First-principles data

* InGaZnO4 with an amorphous structure, O atom (bonded to 2 In and 1 Ga; 3.18 Å from the defect) at interstitial H (charge -1; as a hydroxyl; nearest metals Zn at 2.2 Å, Ga at 2.2 Å, Ga at 2.6 Å, Zn at 2.8 Å and In at 3.1 Å): r²SCAN (remark: such values missed their lab check; a learned potential made the glass; metals trap two of the electrons, and in HSE06 such forms are almost never as stable as charge +1; includes a lasting rearrangement of the glass) quadrupole coupling C_Q of ¹⁷O 5.30 MHz, field-gradient asymmetry η 0.25